Computed values

[DD-PBE0] F on O's site in amorphous InGaZnO4 of low density (5.53 g/cm³), at an O site originally bonded to Ga at 1.90 Å, In at 2.25 Å, In at 2.25 Å, In at 2.32 Å (remark: a learned potential made the glass; not checked against measurements; one site in one model): reaction energy ΔE for V_O (charge 0) + ½F2 → filled site (charge +1) with EF at the conduction band minimum (negative if favourable) = -2.79 eV, reaction energy ΔE for V_O (charge +2) + ½F2 → filled site (charge +1) with EF at the conduction band minimum (negative if favourable) = -4.43 eV